{"formula": "MoPt3Ni3", "sg": "P63/m", "case": "(0001) surface, 6.4 Å film", "xc": "vdW-DF2", "N(E) within ~0.2 eV of E_F [states/eV per atom]": 0.983}
{"formula": "Fe5O8", "sg": "C2/m", "case": "(110) surface, 9.5 Å film", "xc": "r2SCAN+rVV10", "N(E) within ~0.2 eV of E_F [states/eV per atom]": 0.222, "electron spin polarization in an energy window around E_F [%]": -99.96, "highest spin magnetic moment among all atomic sites [μ_B]": 3.986}
{"formula": "SrZn2Al2", "case": "(100) film, about 8 Å thick (on the ordered crystal's own axes), with In for the outermost Al", "xc": "GGA-PBEsol", "remark": "doubtful", "N(E) within ~0.2 eV of E_F [states/eV per atom]": 0.555}
{"formula": "HfIn2", "case": "(001) film, about 13 Å thick, with Ga for the outermost In", "xc": "DFT-LDA", "N(E) within ~0.2 eV of E_F [states/eV per atom]": 0.444}
{"formula": "hafnium nitride (Hf₃N₂)", "sg": "R-3c", "case": "(10-11) surface, t_film = 6.8 Å", "xc": "DFT-LDA", "N(E) within ~0.2 eV of E_F [states/eV per atom]": 0.610}
{"formula": "AgIn₈ intermetallic", "sg": "I4/mmm", "case": "(100) surface, t_film = 14.7 Å", "xc": "r2SCAN+rVV10", "remark": "doubtful", "N(E) within ~0.2 eV of E_F [states/eV per atom]": 0.402}
{"formula": "Zr₂ZnIn intermetallic", "sg": "Pmmm", "xc": "GGA-PBEsol", "N(E) within ~0.2 eV of E_F [states/eV per atom]": 0.710, "mean Fermi velocity ⟨v_F⟩ [10⁵ m/s]": 3.662}
{"formula": "calcium zinc germanide (Ca₃Zn₂Ge₄)", "sg": "C2/m", "case": "(110) surface, t_film = 11.7 Å", "xc": "SG4", "N(E) within ~0.2 eV of E_F [states/eV per atom]": 0.311}